Calculated properties

r2SCAN predicts that monoclinic La₂Pd₄Pt₃AuAg₂ in Pm, no. 6 has an atomic volume of 18.7 Å³ per atom.
r2SCAN gives Mg4HfGeO8 in F-43m an atomic volume of 10.8 Å³ per atom.
PBEsol gives trigonal ordered ZnS₀.₅Se₀.₅ in P3m1, no. 156 an atomic volume of 20.8 Å³ per atom.
PBEsol predicts that hexagonal W₂Ti₃C₅ in P6̄m2, no. 187 has an atomic volume of 10.4 Å³ per atom.
rVV10 gives Nb4CN3 in Pm an atomic volume of 12.5 Å³ per atom.
PET-OMAD-S (machine-learned potential) gives cubic Hf₄BN₃ in Pm3̄m, no. 221 an atomic volume of 11.9 Å³ per atom.
PBEsol predicts that rhombohedral ordered Ge₀.₅Si₀.₅C in R3m, no. 160 has an atomic volume of 11.1 Å³ per atom.
r2SCAN predicts that hexagonal MnAgGa in P6₃/mmc, no. 194 has an atomic volume of 16.1 Å³ per atom.